DFT results

Zr2Sn3S3Se7 (space group Cm), sheet, 2 layers | r²SCAN+D3(BJ) | average nearest-neighbor distance ⟨d_NN⟩: 2.628 angstrom | geometric thickness (center to center of the outermost atoms): 9.731 angstrom | mean interlayer distance: 6.223 angstrom
Al1 Se8 W4 (space group F4̄3m), (001) surface, film thickness 5.1 Å | DFT (r2SCAN) | average nearest-neighbor distance ⟨d_NN⟩: 2.461 angstrom | slab thickness between the outermost nuclei: 3.260 angstrom | minimum interatomic distance: 2.417 angstrom
Ag1 Cu2 Ru1, (11-20) film, roughly 8 Å in thickness, outermost Ag sites occupied by Mg | DFT-PBEsol | average nearest-neighbor distance ⟨d_NN⟩: 2.475 angstrom | geometric thickness (center to center of the outermost atoms): 7.153 angstrom | shortest interatomic distance between a substituted site and the remainder of the film: 2.643 angstrom
In3 Te1 (space group Pnma), (001) surface, film thickness 6.5 Å | DFT-PBEsol | average nearest-neighbor distance ⟨d_NN⟩: 3.012 angstrom | slab thickness between the outermost nuclei: 5.021 angstrom | minimum interatomic distance: 2.970 angstrom
Pd8 Ta1 (space group I4/mmm), (100) surface, film thickness 12.4 Å | DFT (r2SCAN) | average nearest-neighbor distance ⟨d_NN⟩: 2.695 angstrom | slab thickness between the outermost nuclei: 10.96 angstrom | minimum interatomic distance: 2.664 angstrom
Al5 Co2 (space group R3̄m), (112̄0) surface, film thickness 4.1 Å | DFT-PBEsol | average nearest-neighbor distance ⟨d_NN⟩: 2.481 angstrom | slab thickness between the outermost nuclei: 2.935 angstrom | minimum interatomic distance: 2.186 angstrom
Al4 Co1 Ni2 (space group C2/m), (100) surface, film thickness 4.4 Å | DFT (r2SCAN) | average nearest-neighbor distance ⟨d_NN⟩: 2.384 angstrom | slab thickness between the outermost nuclei: 3.331 angstrom | minimum interatomic distance: 2.339 angstrom
Co1 Hf1 Si1 (space group Pnma), (001) surface, film thickness 14.0 Å | DFT (r2SCAN) | average nearest-neighbor distance ⟨d_NN⟩: 2.420 angstrom | slab thickness between the outermost nuclei: 12.81 angstrom | minimum interatomic distance: 2.246 angstrom
Ag1 Ba1 Mg1 (space group I4/mmm), (100) surface, film thickness 7.1 Å | DFT (r2SCAN) | average nearest-neighbor distance ⟨d_NN⟩: 3.055 angstrom | slab thickness between the outermost nuclei: 4.826 angstrom | minimum interatomic distance: 2.763 angstrom
Ni6 Rh1 W1 (space group I4/mmm), (100) surface, film thickness 3.6 Å | DFT-PBEsol | average nearest-neighbor distance ⟨d_NN⟩: 2.353 angstrom | slab thickness between the outermost nuclei: 2.446 angstrom | minimum interatomic distance: 2.320 angstrom
TiSiO₄ (titanium orthosilicate) (space group P4̄2₁m), (100) surface, film thickness 4.4 Å | hybrid DFT (HSE06) | average nearest-neighbor distance ⟨d_NN⟩: 1.727 angstrom | slab thickness between the outermost nuclei: 3.977 angstrom | minimum interatomic distance: 1.680 angstrom
Bi2 Li3 Tb1 (space group P3̄m1), (101̄0) surface, film thickness 8.0 Å | DFT-PBEsol | average nearest-neighbor distance ⟨d_NN⟩: 2.852 angstrom | slab thickness between the outermost nuclei: 7.176 angstrom | minimum interatomic distance: 2.755 angstrom
Al2 La2 Se1 (space group R3̄m), (112̄0) surface, film thickness 8.7 Å | DFT (r2SCAN) | average nearest-neighbor distance ⟨d_NN⟩: 2.848 angstrom | slab thickness between the outermost nuclei: 6.732 angstrom | minimum interatomic distance: 2.569 angstrom
As2 In5 Sb3 (space group C2/m), (100) surface, film thickness 11.9 Å | DFT-PBEsol (remark: doubtful: the cells may differ in a second way, such as a distortion that only some of them made, so their differences needn't come from the stated change) | average nearest-neighbor distance ⟨d_NN⟩: 2.791 angstrom
TiTaNbMo6 (space group Fmm2), (100) surface, 9.1 Å film | DFT (r2SCAN) | average nearest-neighbor distance ⟨d_NN⟩: 2.692 angstrom | slab thickness between the outermost nuclei: 6.950 angstrom | minimum interatomic distance: 2.649 angstrom
Fe2Pt2PdNi (space group Cm), (010) surface, 3.8 Å film | DFT-PBEsol | average nearest-neighbor distance ⟨d_NN⟩: 2.478 angstrom | slab thickness between the outermost nuclei: 2.152 angstrom | minimum interatomic distance: 2.414 angstrom